PBEsol run on BaLiSb (P6₃/mmc), Na-on-Li substitution (Na_Li), sublattice concentration 1/8 finished: substitutional energy = 0.54 eV
PBEsol run on AlZnTi₂ (P4/mmm), (110) surface, 7.9-Å-thick slab finished: electron work function = 4.03 eV
r²SCAN run on Cu2HgSiS2Se2 (Fmm2) finished: average volume per atom = 20.8 A^3/atom
HISS run on Nb₃Ta₈ (C2/m), (001) surface, 10.9-Å-thick slab finished: computed band gap = 0.00 eV
HSE12 run on SnZr₂ (P4/nmm), Sb-on-Sn substitution (Sb_Sn), sublattice concentration 1/8 finished: electronic DOS in a window of about ±0.4 eV centered on the Fermi energy = 0.565 states/eV per atom
PBEsol run on Cu₃Ag₇ (P4/mmm), (110) surface, 4.0-Å-thick slab finished: electronic DOS in a window of about ±0.2 eV centered on the Fermi energy = 0.296 states/eV per atom
SevenNet-l3i5 (machine-learned potential) run on Sc₆As₅Se (C2/m), neutral antisite Se on the As sublattice (Se_As) (site 3 of 3), relative to the pure elements, supercell of 36 atoms finished: defect formation enthalpy ΔH_f = -0.61 eV
r²SCAN+SOC run on InNi₄Pd (F4̄3m), Pb-on-In substitution (Pb_In), sublattice concentration 1/4 (remark: doubtful) finished: substitutional energy = 1.30 eV
r²SCAN run on Pt₂Mg₅ (C2/c) finished: electronic DOS in a window of about ±0.4 eV centered on the Fermi energy = 0.349 states/eV per atom
SOGGA run on TiMo5PtAl (Pmm2), neutral Mo-on-Pt antisite, 32-atom cell finished: electronic DOS in a window of about ±0.4 eV centered on the Fermi energy = 0.905 states/eV per atom
rev-vdW-DF2 run on Ca2Ta2O7 (Fd-3m), Bi substituting for Ca, 1 in 8 (remark: doubtful) finished: total magnetic moment per cell = 0.086 μB, largest local spin magnetic moment μ_spin = 0.018 μB
PET-OMat-S (machine-learned potential) run on Ag₂MgTeSe₄ (Imma) finished: average volume per atom = 22.8 A^3/atom
r²SCAN+SOC run on AgScTe₂ (P4̄2₁m), (001) surface, 13.7-Å-thick slab (remark: doubtful: it includes the strain energy of another functional's geometry) finished: surface formation energy = 0.32 J m⁻²
MS-PBEl run on Sn₂Ta (I4/mcm) (remark: doubtful: it includes the strain energy of another functional's geometry) finished: formation energy = -0.04 eV atom⁻¹
PET-OMat-S (machine-learned potential) run on ScIn4GaN6 (Cm), neutral Sc-on-In antisite (site 3 of 4), 36-atom cell, from the pure elements finished: defect formation enthalpy ΔH_f = -3.47 eV
HSE12s run on FeY₂C₂ (C2/m) finished: computed band gap = 0.00 eV
PBEsol run on VTlF2, (11-20) film, about 10 Å thick (on the ordered crystal's own axes) finished: length of lattice vector a = 5.654 Å, unit-cell edge length b = 8.519 Å, mean nearest-neighbour (NN) spacing = 2.313 Å, out-of-plane distance between the outermost atoms = 7.980 Å
HSE06 run on MnNb₂Si₂ (P4/mbm), Ge-on-Si substitution (Ge_Si), sublattice concentration 1/12 (remark: not the ground state) finished: electronic DOS in a window of about ±0.4 eV centered on the Fermi energy = 0.314 states/eV per atom, electron spin polarization in an energy window around E_F = 52.31 %, total magnetic moment per cell = 19.18 μB, largest local spin magnetic moment μ_spin = 3.933 μB
vdW-DF run on Ni₂ScP₂ (I4/mmm), (100) surface, 3.7-Å-thick slab finished: electron work function = 3.96 eV
HSE06 run on InWO₄ (P2₁/c) finished: electronic DOS in a window of about ±0.4 eV centered on the Fermi energy = 0.316 states/eV per atom
r²SCAN run on In₆PSb₅ (C2), (100) surface, 6.8-Å-thick slab finished: mean nearest-neighbour (NN) spacing = 2.730 Å, film thickness t from the outermost nuclear positions = 5.108 Å, shortest interatomic distance d_min = 2.584 Å
PBEsol run on CoMn₃Se₄ (P4̄3m) (remark: not the ground state; doubtful) finished: formation energy = -0.24 eV atom⁻¹
mBEEF run on In₄N₂PAs (R3m), S-on-N substitution (S_N) (site 2 of 2), sublattice concentration 1/8 finished: electronic DOS in a window of about ±0.4 eV centered on the Fermi energy = 0.097 states/eV per atom
AM05 run on Ti2Au2C (R-3m), (10-11) surface, 10.5 Å film (remark: doubtful: it includes the strain energy of another functional's geometry) finished: surface formation energy = 1.93 J m⁻²
r²SCAN+rVV10+SOC run on VWTa₂S₈ (Imm2), neutral vacancy on the Ta sublattice (v_Ta), relative to the pure elements, supercell of 24 atoms (remark: doubtful: it includes the strain energy of another functional's geometry) finished: defect formation enthalpy ΔH_f = 5.78 eV
mBEEF run on Nb3In (Pm-3n), Ta substituting for In, 1 in 8 (remark: doubtful: it includes the strain energy of another functional's geometry) finished: substitutional energy = -0.48 eV
r²SCAN run on CuSr₂Ba (R3m) finished: length of lattice vector a = 4.457 Å, c-axis lattice parameter = 32.74 Å
PBEsol+SOC run on Sr3PbCu2O6 (C2) finished: magnetic moment per atom = 0.00 μB per atom
r²SCAN+SOC run on Au₅Pt₅Ba₂ (Pmmm), Ca-on-Ba substitution (Ca_Ba) (next to 6 Au and 12 Pt), sublattice concentration 1/4 (remark: doubtful: it includes the strain energy of another functional's geometry) finished: substitutional energy = 0.18 eV
PBEsol run on BaLaAuTe3 (Cmcm), Co substituting for Au, 1 in 6 finished: total magnetic moment per cell = 2 μB, largest local spin magnetic moment μ_spin = 1.702 μB
r²SCAN run on Sn₂Ni (Fm3̄m), neutral vacancy on the Ni sublattice (V_Ni), supercell of 24 atoms finished: mean outward displacement of first-shell atoms from the defect site = -0.031 Å, largest host-atom relaxation distance = 0.031 Å
DD-PBE0 run on Ga₂BaSe₄ (Cccm), S-on-Se substitution (S_Se) (site 1 of 2), sublattice concentration 1/16 finished: computed widest gap in the density of states around E_F = 3.148 eV, computed energy gap between occupied and unoccupied states = 3.148 eV